Calculated properties

AlN(10-10) (clean surface), surface N atom (bonded to 3 Al, and to Al of the adsorbate; level with the adsorbate-free surface's top heavy atom; one of 2 alike) beside reacted AlCl3 (split into AlCl2 (on Al and N) and Cl (on Al)), coverage 1.08 per nm²; r²SCAN ΔSCF on r²SCAN+rVV10 geometries (remark: its lab check passed, but had no case like this; other products may be lower); core-level N 1s binding energy (from the vacuum level of the adsorbate-free surface, calibrated to one measured line) 401.47 eV; core-level N 1s binding-energy shift (relative to the substrate's own line) 0.36 eV; initial-state part of the N 1s shift (relative to the substrate's own line) 0.20 eV; final-state (screening) part of the N 1s shift (relative to the substrate's own line) 0.16 eV